Calculated properties

At the HSE06 (relaxed in HSE06) level, H_i in a-In-Ga-Sn-O (In:Ga:Sn = 1:1:1) (avg. over sites) (remark: a learned potential made the glass; not checked against measurements; some of its traps are shallow in r2SCAN, and may ionise in a larger cell) shows an energy as a hydroxyl beside two trapped electrons less that as a hydride (charge -1) of -1.08 eV.